Calculated properties

Formula & Space group & Method & Magnetic moment [μB/atom] \\
\hline
C7H7CeN2O8 & P-1 & r2SCAN+rVV10 & 0.04 \\
Cu$_2$O(SeO$_4$) & #12 & r2SCAN+U & 0.00 \\
V$_6$InAl & #200 & DFT (r2SCAN) & 0.00 \\
CaN$_2$ & #139 & DFT (r2SCAN) & 0.00 \\
La$_5$MgZn$_6$ & #71 & DFT (r2SCAN) & 0.05 \\
Fe$_3$GeN & #63 & DFT (r2SCAN) & 0.00 \\
SrY$_3$ & #187 & DFT (r2SCAN) & 0.03 \\
KNaNp$_2$Br$_8$ & #2 & r2SCAN+U & 0.67 \\
ScZr5Cu6 & Immm & DFT (r2SCAN) & 0.31 \\
PtZr$_6$Cl$_{15}$ & #229 & r2SCAN+rVV10 & 0.04 \\
Cu2MgO4 & R3m & DFT (r2SCAN) & 0.00 \\
Ti$_2$PdZn & #139 & DFT (r2SCAN) & 0.00 \\
Ca2Rh2Cu & Immm & DFT (r2SCAN) & 0.00 \\
TaFe$_2$Ni$_9$ & #123 & DFT (r2SCAN) & 0.00 \\
La$_5$Zn$_4$In & #123 & DFT (r2SCAN) & 0.03 \\
LaMnAlGe$_2$ & #119 & DFT (r2SCAN) & 0.00 \\
In$_3$MoO$_7$ & #4 & r2SCAN+U & 0.09 \\
CeAuBi$_2$ & #129 & r2SCAN+rVV10 & 0.00 \\
HfMnRh$_2$ & #123 & DFT (r2SCAN) & 1.19 \\
Ce$_2$Co$_2$Ge$_2$C & #12 & DFT (r2SCAN) & 0.00 \\
Co3AuSb12 & R-3 & r2SCAN+rVV10 & 0.06 \\
C$_9$H$_{11}$ClCu$_2$O$_{10}$ & #63 & r2SCAN+rVV10 & 0.00 \\
CrFeIr$_2$ & #123 & DFT (r2SCAN) & 0.00 \\
BaCuRuO5 & C2/c & r2SCAN+U & 0.00 \\